## GeC (R3m)
DFT-HSE06 results
calculated band gap: 2.89 eV

## C2H6Cl2STe (P2_1, monoclinic)
rVV10 results
remark: doubtful
hole mass (harmonic mean over directions): 4.776 m_e

## SiPdGe (Pnma, orthorhombic)
PET-OMat-S (machine-learned potential) results
shear modulus (Hill average): 33.53 GPa
Young's modulus (Hill average): 89.82 GPa
Poisson's ratio (Hill average): 0.340
longitudinal speed of sound in a polycrystal: 4.577 km/s
transverse speed of sound in a polycrystal: 2.256 km/s
elastic Debye temperature: 291.0 K

## Ca3ScAu4 (P4/mmm), -1.5% biaxial strain in the (001) plane
DFT-PBEsol results
density of states within about 0.2 eV of the Fermi level: 0.694 states/eV per atom
mean in-plane stress, positive in tension: -1.399 GPa